Calculated properties

## α-cristobalite SiO2(101) with 4.9 single silanols per nm², surface O atom (bonded to H and Si, and to Al of the adsorbate; donating an H bond to O; 0.1 Å below the adsorbate-free surface's top heavy atom) beside intact adsorbed AlMeCl2, coverage 0.61 per nm²
PBEsol ΔSCF on r2SCAN+rVV10 geometries results
remark: its lab check passed, but had no case like this
binding energy E$_{b}$ of the oxygen 1s level with respect to the vacuum level of the surface without adsorbates (calibrated to one measured line): 539.73 eV
O 1s relative binding energy (substrate line set to zero): 1.79 eV